Calculated properties

RuSi (space group Pm-3m), Br trapped at a vacancy of Ru, Br next to 8 Si and 4 Ru; r²SCAN; lowest of the three local vibrational mode energies of Br (host atoms fixed): 17 meV; intermediate ħω of the three localized Br modes in a rigid host lattice: 18 meV; ħω_max of the three Br modes (fixed host): 20 meV